Task: estimate the SevenNet-l3i5 (machine-learned potential) result for Sn$_\text{Se}$ (q = 0) (next to 2 Sn and 1 Zr) in ZrSnS$_2$Se$_2$ (space group #6) (24-atom cell, from the pure elements) (remark: doubtful: it includes the strain energy of another functional's geometry).
Answer: E$_{form}$ 0.73 eV

Q: What does PET-OMAD-S (machine-learned potential) give for Va$_\text{Al}$ (q = 0) (next to 4 As) in Al$_3$As$_2$Sb (space group #156) (24-atom cell, from the pure elements)?
A: The E$_{form}$ is 3.40 eV.